{"compound": "CuGa2Te4", "space_group": "P-42m", "system": "neutral vacancy on the Te sublattice, 28-atom cell, chemical potentials of the pure elements", "method": "PET-MAD-S 1.6 (machine-learned potential)", "E_f [eV]": 1.5}
{"compound": "Ca4Ir", "space_group": "Pm-3m", "system": "neutral vacancy on the Ca sublattice (2-fold site), calcium-rich, 40 atoms/cell", "method": "r2SCAN", "remark": "doubtful", "E_f [eV]": -0.1}
{"compound": "Cs2NbCl4I2", "space_group": "I4/mmm", "system": "neutral Nb vacancy, 36-atom cell, from the pure elements", "method": "r2SCAN", "E_f [eV]": 5.4}
{"compound": "Ca4Sb2S", "space_group": "I-42d", "system": "neutral Ca self-interstitial, 28-atom cell, chemical potentials of the pure elements", "method": "MS1", "remark": "doubtful: it includes the strain energy of another functional's geometry", "E_f [eV]": 3.7}
{"compound": "NbW3S5Te3", "space_group": "P3m1", "system": "neutral antisite W on the Te sublattice (site 1 of 3), 36-atom cell, chemical potentials of the pure elements", "method": "MACE-MPA-0 (machine-learned potential)", "remark": "doubtful: it includes the strain energy of another functional's geometry", "E_f [eV]": 2.9}
{"compound": "ZrMoCN", "space_group": "P3", "system": "neutral Mo vacancy (6-fold site), 36-atom cell, from the pure elements", "method": "HSE06", "remark": "doubtful: it includes the strain energy of another functional's geometry", "E_f [eV]": 2.4}
{"compound": "Pb6SSe2Te3", "space_group": "P1", "system": "neutral F interstitial, 24-atom cell, from the pure elements", "method": "PET-MAD-S 1.6 (machine-learned potential)", "E_f [eV]": -3.0}
{"compound": "Ba8Bi5Se", "space_group": "I-4", "system": "neutral Ba interstitial, 28-atom cell, from the pure elements", "method": "LDA", "remark": "doubtful: it includes the strain energy of another functional's geometry", "E_f [eV]": -0.9}
{"compound": "W2Mo3AlN6", "space_group": "P3m1", "system": "neutral antisite W on the Al sublattice, 48-atom cell, chemical potentials of the pure elements", "method": "r2SCAN+SOC", "E_f [eV]": 2.7}
{"compound": "Ag2Al", "space_group": "P-62m", "system": "neutral vacancy on the Al sublattice (site 1 of 2), aluminum-rich, 27 atoms/cell", "method": "r2SCAN+SOC", "remark": "doubtful: it includes the strain energy of another functional's geometry", "E_f [eV]": 0.4}
{"compound": "Zr12In3Ga", "space_group": "P4/mmm", "system": "neutral antisite In on the Zr sublattice (site 2 of 5), 32-atom cell, chemical potentials of the pure elements", "method": "HSE06", "remark": "doubtful: it includes the strain energy of another functional's geometry", "E_f [eV]": -0.6}
{"compound": "Zr6AuAg", "space_group": "I4/mmm", "system": "neutral vacancy on the Au sublattice, 32-atom cell, chemical potentials of the pure elements", "method": "HSE06", "remark": "doubtful: it includes the strain energy of another functional's geometry", "E_f [eV]": 2.5}
{"compound": "La2Ir4RhGe3", "space_group": "P-4m2", "system": "neutral vacancy on the La sublattice, 30-atom cell, chemical potentials of the pure elements", "method": "SCAN+rVV10", "remark": "doubtful: it includes the strain energy of another functional's geometry", "E_f [eV]": 5.7}
{"compound": "Pd4CuGaAs", "space_group": "P4/mmm", "system": "neutral He at an interstitial site, 28-atom cell, chemical potentials of the pure elements", "method": "PBEsol", "E_f [eV]": 1.4}
{"compound": "Hf4InC2As", "space_group": "P-6m2", "system": "neutral antisite C on the As sublattice, 32-atom cell, chemical potentials of the pure elements", "method": "PBEsol", "E_f [eV]": 3.1}
{"compound": "K2SnHfSe4", "space_group": "P2/m", "system": "neutral vacancy on the Sn sublattice, 32-atom cell, chemical potentials of the pure elements", "method": "SCAN", "remark": "doubtful: it includes the strain energy of another functional's geometry", "E_f [eV]": 1.2}